Simulation summary

According to DFT (LDA), BaSrTiRuO6 (P4mm, tetragonal) (superlattice with a 1 + 1 repeat) (remark: doubtful: it includes the strain energy of another functional's geometry) has a formation energy of -2.99 eV/atom.
At the DFT (LDA) level, a 2D form of GeC (two stacked monolayers, same orientation, carbon over hollow sites) shows a calculated VBM–CBM gap of 1.44 eV.
At the DFT (PBEsol) level, HfSnH4 (R-3m, rhombohedral) shows a DOS near EF (about ±0.4 eV) of 0.269 states/eV per atom.
At the PBE+D3(BJ) level, a sheet of SnS2 (two layers, parallel, S over S) shows a length of lattice vector a of 3.654 angstrom, a ⟨dNN⟩ of 2.579 angstrom, a thickness d from the bottommost to the topmost atom of 9.562 angstrom and a center-to-center interlayer distance of 6.593 angstrom.
According to rSCAN, a 2D form of Bi2Te2Se (bilayer, parallel stacking, Te over Bi) has a CBM depth below vacuum of 4.49 eV.
At the MS2 level, V2CP MAX phase shows a DOS near EF (about ±0.4 eV) of 0.458 states/eV per atom.
According to DFT (PBE), SiGe (Pmma) (2 + 2 superlattice) has a density of 3.786 g/cc, a ⟨dNN⟩ of 2.410 angstrom, a length of lattice vector a of 3.964 angstrom, a lattice parameter b of 3.973 angstrom, a lattice constant c of 5.610 angstrom and a mean separation ⟨d⟩ between silicon and its 4 closest neighbors of 2.410 angstrom.
At the WC level, wurtzite InSb (remark: doubtful: it includes the strain energy of another functional's geometry) shows a formation energy of -0.07 eV/atom. In experiments on InSb (F-43m), the formation enthalpy is -0.158 eV/atom (298.15 K).